First-principles data

tetragonal Ga2PoSe4 (I4/m, no. 87) by hybrid DFT (HSE06) → calculated band-gap energy 2.10 eV
tetragonal Zn4ZrY5 (P4/mmm, no. 123) by DFT (r2SCAN) → product of resistivity and electron mean free path along the least favourable axis 29.8 ×10⁻¹⁶ Ω m²
hexagonal ZnNiNb (P6_3/mmc, no. 194) by DFT (r2SCAN) → imaginary part of the interband dielectric function at 3 eV 18, imaginary part of the interband dielectric function at 5 eV 8.4
monoclinic IrLi2K2O4 (C2/m, no. 12) by DFT (r2SCAN) → magnetic moment 0.11 Bohr magnetons per atom
orthorhombic C6H5IO (P2_12_12_1, no. 19) by r2SCAN+rVV10 → electron band mass 4.20 m_0
cubic PtPdCa2 (Fm-3m, no. 225) by DFT (r2SCAN) → C11 95.4 GPa, C12 59.3 GPa, C44 34.1 GPa
triclinic Nb3InLiCl9 (P-1, no. 2) by DFT (r2SCAN) → modulus of rigidity (G) 11.4 GPa, elastic modulus (E) 29.1 GPa, negative ratio of transverse to axial strain 0.28, theoretical density 3.65 g cm⁻³, hydrostatic bulk modulus 21.2 GPa, elastic anisotropy (universal index) 0.84
FrAg4Cl7 (Immm) by r2SCAN+rVV10 → principal EFG component V_zz at the Fr site -6.19 ×10²¹ V/m², EFG asymmetry parameter η at the Fr site 0.50
orthorhombic Ag2TlRbCl4 (I222, no. 23) by hybrid DFT (HSE06) → calculated band-gap energy 2.96 eV
HfTi2Se (Cmcm) by DFT (r2SCAN) (remark: metallic, and in good metals electrons carry most of the heat) → K/μ 1.80, longitudinal elastic wave velocity (v_l) 5.35 km/s, shear wave velocity 3.02 km/s, Debye velocity 3.36 km/s, Debye temperature θ_D 386 K, theoretical minimum κ_L 0.94 W/mK
V3SIBr6 (Cm) by r2SCAN+U+rVV10 → E_VBM − E_VBM(opposite spin) 0.45 eV, CBM offset between the two spin channels 1.13 eV
C5H7ClN2O3S (P21/c) by r2SCAN+rVV10 → principal EFG component V_zz at the S site -1.26 ×10²¹ V/m², EFG asymmetry parameter η at the S site 0.76, S quadrupolar coupling magnitude 2.11 MHz, highest S NQR frequency 1.15 MHz, principal EFG component V_zz at the Cl site 35.7 ×10²¹ V/m², EFG asymmetry parameter η at the Cl site 0.20
Sc3AlGe2 (Immm) by DFT (r2SCAN) → spectral position of the reflectivity minimum 500 nm, reflectivity at the dip 40 %
Cr3Si (Pm-3n) by DFT (r2SCAN) → imaginary part of the interband dielectric function at 0.5 eV 40, imaginary part of the interband dielectric function at 0.75 eV 44, imaginary part of the interband dielectric function at 1 eV 34, imaginary part of the interband dielectric function at 1.25 eV 38, imaginary part of the interband dielectric function at 1.5 eV 37, imaginary part of the interband dielectric function at 2 eV 37
monoclinic Hg3K2Te2 (C2/m, no. 12) by hybrid DFT (HSE06) → calculated band-gap energy 0.54 eV
La8PTe4S3 (R-3m) by r2SCAN+rVV10 → bare plasma frequency ω_pl 2.38 eV, rms electron group velocity at E_F 4.35 ×10⁵ m/s, ρ_0λ product 40.5 ×10⁻¹⁶ Ω m², min. plasma freq. 1.55 eV, largest intraband plasma frequency 2.70 eV, resistivity–mean free path product along the best axis 32.2 ×10⁻¹⁶ Ω m²